Simulation summary

We ran MS2 on the point defect Zn_Li in rhombohedral BiCl6Li (R-3, rhombohedral) (1 out of 4) (remark: doubtful: it includes the strain energy of another functional's geometry) and found that its ΔE_sub is 0.87 eV.